Computed values

According to PET-OMat-S (machine-learned potential), tetragonal LaEuV₂O₈ (I4̄m2) has a cell volume per atom of 15.2 Å^3/atom. At the PW91 level, orthorhombic Ag₅CuSn₂ (Pmm2) shows an average DOS within approximately ±0.4 eV of the Fermi level of 0.265 states/eV per atom. At the PBE level, the (101̄1) surface of A-type scandium oxide (film 10.3 angstroms in thickness) shows a CBM depth below vacuum of 1.38 eV. At the PBE level, a neutral Si vacancy (next to 2 Si and 2 Sn) in SnSi3 (P-4m2) (32-atom cell) (remark: doubtful) shows a cell spin magnetic moment of 0.494 μB and a highest spin moment of any atom of 0.045 μB. At the MACE-MPA-0 (machine-learned potential) level, the (010) surface of orthorhombic Ti₃CN₂ (Immm) (film 6.3 angstroms in thickness) shows a specific surface energy of 1.74 J m-2. At the PBE level, a Vac_Zn⁰ center in tetragonal Mg₆Zn₂BN (P4/mmm) (pure-element reservoirs, 40-atom supercell) shows an energy of formation of 0.34 eV. According to PBEsol, rhombohedral Hf₄ZrC₅ (R3̄m) has an average DOS within approximately ±0.4 eV of the Fermi level of 0.149 states/eV per atom. According to SevenNet-0+D3(BJ) (machine-learned potential), the (100) surface of orthorhombic HfSnO₄ (Cmmm) (film 13.7 angstroms in thickness) has a specific surface energy of 1.16 J m-2.